Calculations on Cu substituting for Fe in BaFe2Al9 (P6/mmm) (25% Cu) with PBEsol yield an average DOS within approximately ±0.4 eV of the Fermi level of 0.327 states/eV per atom.
Calculations on thortveitite-type manganese pyrophosphate (C2/m) with PBEsol (remark: not the ground state) yield a net spin moment of 0.9 μB per atom.
With Stillinger-Weber (force field), we obtain for Cd2SeS (Pmn2_1) a mean atomic volume of 26 A^3/atom.
Calculations on a neutral Mo vacancy in NbMoS2Se2 (P-6m2) (24-atom cell, from the pure elements) with LDA (remark: doubtful: it includes the strain energy of another functional's geometry) yield a formation energy of 5.1 eV.
With PBE, we obtain for substitutional O on the N site (next to 2 In, 1 Sc and 3 Y) in Y2Sc2InN5 (C2/m) (1 in 15) a lattice parameter a of 10.96 angstrom, a b of 3.337 angstrom, a c lattice constant of 8.197 angstrom, a mean dopant-site bond length (CN = 6) of 2.426 angstrom and a relative change in volume per atom of -0.227 %.
Calculations on TaMo4 (0001) (R-3m) (13.7 Å film) with PBEsol yield an average DOS within approximately ±0.2 eV of the Fermi level of 0.722 states/eV per atom.
Calculations on 2H-copper scandium oxide (11-20) (P6_3/mmc) (8.0 Å film) with PBE yield an EA of 1.8 eV.
Calculations on Pb2Bi2Fe2ZrTiO12 (C2) with BLYP (remark: not the ground state; doubtful: it includes the strain energy of another functional's geometry) yield a mixing energy relative to PbBiFeTiO6 and PbBiFeZrO6 in the Imm2 structure of -1.887 meV atom⁻¹.
Calculations on zinc-blende indium arsenide (110) (17.2 Å film) with LAK yield a calculated direct band gap of 1.033 eV. In the lab, bulk InAs (zincblende, F-43m) shows a band gap of 0.36 eV (300 K, direct).
With PBEsol, we obtain for a neutral Zr vacancy in HfZrTi2N4 (C2/m) (32-atom cell, from the pure elements) a formation energy of 2.7 eV.
Calculations on Ti4AlSi4Ge3 (C2) with PW91 yield an average DOS within approximately ±0.4 eV of the Fermi level of 0.456 states/eV per atom and a mixing energy relative to TiSiGe and TiAlSi in the Fdd2 structure of -11.27 meV atom⁻¹.
Calculations on TaNb2C3 (P-3m1) with optB88-vdW yield an average DOS within approximately ±0.4 eV of the Fermi level of 0.352 states/eV per atom.
Calculations on substitutional Sn on the P site in cristobalite-type boron phosphate (1 in 5) with PBE yield a calculated largest energy gap near the Fermi level of 4.519 eV and a calculated energy of the lowest unoccupied state relative to the highest occupied state of 0.000 eV.
Calculations on a neutral As vacancy in ThCr2Si2-type BaPd2As2 (25-atom cell, from the pure elements) with r2SCAN yield a formation energy of 0.9 eV.
With PET-OMAD-S (machine-learned potential), we obtain for Mg4Te3S (Pm-3m) (remark: doubtful: the cell and its end members may not have kept one structure) a mixing energy relative to MgTe and MgS in the Fm-3m structure of 91.88 meV atom⁻¹.
Calculations on In2GaAs3 (11-20) (P3m1) (6.3 Å film) with optB88-vdW yield a calculated energy gap of 0.5 eV.
Calculations on neutral antisite Mo on the Zr sublattice in C15 ZrMo2 (24-atom cell, Mo-rich) with LDA (remark: doubtful: it includes the strain energy of another functional's geometry) yield a formation energy of 1.7 eV.
With LDA, we obtain for a neutral N vacancy in MoRuN2 (P6_3/mmc) (32-atom cell) an average DOS within approximately ±0.4 eV of the Fermi level of 0.680 states/eV per atom.
Calculations on In2Ga2PSb3 (Amm2) with MACE-MPA-0 (machine-learned potential) yield a formation energy from the elements of -0.1 eV per atom.
With PBEsol, we obtain for InGaSc4N6 (Cm) a mean atomic volume of 13 A^3/atom.
Calculations on CoCu (001) (P2/m) (6.1 Å film) with PBE yield an average DOS within approximately ±0.2 eV of the Fermi level of 0.996 states/eV per atom, a spin polarisation near the Fermi level of -67.96 % and a maximum spin magnetic moment on a single atom of 1.683 μB.
Calculations on substitutional Ga on the Si site in LaNi2SnSi (I4mm) (1 in 5) with r2SCAN+rVV10 yield an average DOS within approximately ±0.4 eV of the Fermi level of 0.675 states/eV per atom.
Calculations on a sheet of MoSeTe with r2SCAN yield a lattice parameter a of 3.382 angstrom, a b of 6.136 angstrom and a thickness between the outermost atoms of 3.905 angstrom.
Calculations on Ti substituting for W in W2MoN3 (P-6m2) (1 in 8) with PBE yield an average DOS within approximately ±0.4 eV of the Fermi level of 0.420 states/eV per atom.